Computed values

| Formula | Symmetry | Method | Magnetic moment [μB/atom] |
|---|---|---|---|
| La2MgIn8 | P4/mmm | r2SCAN | 0.00 |
| CsAs3O8 | C2/c | HSE06 | 0.00 |
| La2HgS4 | C2/m | r2SCAN | 0.00 |
| CsLaNb2O7 | P4/mmm | r²SCAN+rVV10 | 0.00 |